Within DFT-r2SCAN, Zr3PSe3 (P21/m) is found to have an imaginary part of the interband dielectric function at 0.5 eV of 19, an imaginary part of the interband dielectric function at 0.75 eV of 17, an imaginary part of the interband dielectric function at 1 eV of 18, an imaginary part of the interband dielectric function at 1.25 eV of 15, an imaginary part of the interband dielectric function at 1.5 eV of 12 and an imaginary part of the interband dielectric function at 2 eV of 11.
PdIn4 (I4/mmm) was studied in DFT-r2SCAN, where its imaginary part of the interband dielectric function at 3 eV equals 6.3 and its imaginary part of the interband dielectric function at 5 eV equals 3.9.
Within r2SCAN+U+rVV10, CuMn3O8 (R-3m) is found to have an imaginary part of the interband dielectric function at 3 eV of 7.5 and an imaginary part of the interband dielectric function at 5 eV of 6.5.
Within DFT-r2SCAN, LaAg3Ga (Cmcm) is found to have an imaginary part of the interband dielectric function at 3 eV of 7.5 and an imaginary part of the interband dielectric function at 5 eV of 6.8.
Within DFT-r2SCAN, ZrNbW6 (P4/mmm) is found to have an imaginary part of the interband dielectric function at 0.5 eV of 57, an imaginary part of the interband dielectric function at 0.75 eV of 39, an imaginary part of the interband dielectric function at 1 eV of 23, an imaginary part of the interband dielectric function at 1.25 eV of 26, an imaginary part of the interband dielectric function at 1.5 eV of 29 and an imaginary part of the interband dielectric function at 2 eV of 21.
Ba4SrNb3O12 (Im-3m) was studied in DFT-r2SCAN, where its imaginary part of the interband dielectric function at 3 eV equals 0.02 and its imaginary part of the interband dielectric function at 5 eV equals 4.1.
Within DFT-r2SCAN, TaCo4Zn (F-43m) is found to have an imaginary part of the interband dielectric function at 0.5 eV of 93, an imaginary part of the interband dielectric function at 0.75 eV of 61, an imaginary part of the interband dielectric function at 1 eV of 48, an imaginary part of the interband dielectric function at 1.25 eV of 46, an imaginary part of the interband dielectric function at 1.5 eV of 34 and an imaginary part of the interband dielectric function at 2 eV of 23.
Within DFT-r2SCAN, Y2Ir3Ge4 (Cmce) is found to have an imaginary part of the interband dielectric function at 3 eV of 12 and an imaginary part of the interband dielectric function at 5 eV of 11.
Within DFT-r2SCAN, monoclinic TaNi3 is found to have an imaginary part of the interband dielectric function at 3 eV of 25 and an imaginary part of the interband dielectric function at 5 eV of 11.
Within DFT-r2SCAN, LaPt2Ge (Pnma) is found to have an imaginary part of the interband dielectric function at 3 eV of 15 and an imaginary part of the interband dielectric function at 5 eV of 9.1.
Y2Ni4PtGe3 (P-4m2) was studied in DFT-r2SCAN, where its imaginary part of the interband dielectric function at 3 eV equals 8.0 and its imaginary part of the interband dielectric function at 5 eV equals 8.0.
Ta6CrGa2 (P-62m) was studied in DFT-r2SCAN, where its imaginary part of the interband dielectric function at 0.5 eV equals 64, its imaginary part of the interband dielectric function at 0.75 eV equals 34, its imaginary part of the interband dielectric function at 1 eV equals 33, its imaginary part of the interband dielectric function at 1.25 eV equals 28, its imaginary part of the interband dielectric function at 1.5 eV equals 27 and its imaginary part of the interband dielectric function at 2 eV equals 24.
TiVMnFe (F-43m) was studied in DFT-r2SCAN, where its imaginary part of the interband dielectric function at 3 eV equals 16 and its imaginary part of the interband dielectric function at 5 eV equals 9.7.
Within r2SCAN+rVV10, tetradymite-type Hf2PTe2 is found to have an imaginary part of the interband dielectric function at 0.5 eV of 19, an imaginary part of the interband dielectric function at 0.75 eV of 14, an imaginary part of the interband dielectric function at 1 eV of 5.5, an imaginary part of the interband dielectric function at 1.25 eV of 5.1, an imaginary part of the interband dielectric function at 1.5 eV of 5.1 and an imaginary part of the interband dielectric function at 2 eV of 7.1.
Within DFT-r2SCAN, NbVMoRu (P4mm) is found to have an imaginary part of the interband dielectric function at 3 eV of 25 and an imaginary part of the interband dielectric function at 5 eV of 14.
Within DFT-r2SCAN, CdMo6S8 (R-3) is found to have an imaginary part of the interband dielectric function at 3 eV of 14 and an imaginary part of the interband dielectric function at 5 eV of 9.5.
BaAl2Si2 (P-3m1) was studied in DFT-r2SCAN, where its imaginary part of the interband dielectric function at 0.5 eV equals 1.0, its imaginary part of the interband dielectric function at 0.75 eV equals 0.82, its imaginary part of the interband dielectric function at 1 eV equals 11, its imaginary part of the interband dielectric function at 1.25 eV equals 13, its imaginary part of the interband dielectric function at 1.5 eV equals 9.3 and its imaginary part of the interband dielectric function at 2 eV equals 8.1.
NaAg4Br6 (Amm2) was studied in r2SCAN+rVV10, where its imaginary part of the interband dielectric function at 0.5 eV equals 8.4, its imaginary part of the interband dielectric function at 0.75 eV equals 8.8, its imaginary part of the interband dielectric function at 1 eV equals 5.2, its imaginary part of the interband dielectric function at 1.25 eV equals 1.4, its imaginary part of the interband dielectric function at 1.5 eV equals 0.36 and its imaginary part of the interband dielectric function at 2 eV equals 0.14.
Ca3Zn2In9 (Immm) was studied in DFT-r2SCAN, where its imaginary part of the interband dielectric function at 3 eV equals 13 and its imaginary part of the interband dielectric function at 5 eV equals 3.6.
Ba4Se2BrCl (P2/m) was studied in r2SCAN+rVV10, where its imaginary part of the interband dielectric function at 0.5 eV equals 2.0, its imaginary part of the interband dielectric function at 0.75 eV equals 1.0, its imaginary part of the interband dielectric function at 1 eV equals 0.47, its imaginary part of the interband dielectric function at 1.25 eV equals 0.33, its imaginary part of the interband dielectric function at 1.5 eV equals 0.33 and its imaginary part of the interband dielectric function at 2 eV equals 0.34.
Mg3Bi (I4/mmm) was studied in DFT-r2SCAN, where its imaginary part of the interband dielectric function at 3 eV equals 15 and its imaginary part of the interband dielectric function at 5 eV equals 2.6.
SrPtAs (P63/mmc) was studied in DFT-r2SCAN, where its imaginary part of the interband dielectric function at 0.5 eV equals 1.0, its imaginary part of the interband dielectric function at 0.75 eV equals 0.60, its imaginary part of the interband dielectric function at 1 eV equals 1.9, its imaginary part of the interband dielectric function at 1.25 eV equals 15, its imaginary part of the interband dielectric function at 1.5 eV equals 30 and its imaginary part of the interband dielectric function at 2 eV equals 6.3.
Within DFT-r2SCAN, La3Rh2PtIn3 (P-62m) is found to have an imaginary part of the interband dielectric function at 0.5 eV of 82, an imaginary part of the interband dielectric function at 0.75 eV of 48, an imaginary part of the interband dielectric function at 1 eV of 27, an imaginary part of the interband dielectric function at 1.25 eV of 22, an imaginary part of the interband dielectric function at 1.5 eV of 23 and an imaginary part of the interband dielectric function at 2 eV of 20.
Ca3Mg4 (P63/m) was studied in DFT-r2SCAN, where its imaginary part of the interband dielectric function at 0.5 eV equals 125, its imaginary part of the interband dielectric function at 0.75 eV equals 45, its imaginary part of the interband dielectric function at 1 eV equals 25, its imaginary part of the interband dielectric function at 1.25 eV equals 17, its imaginary part of the interband dielectric function at 1.5 eV equals 11 and its imaginary part of the interband dielectric function at 2 eV equals 5.8.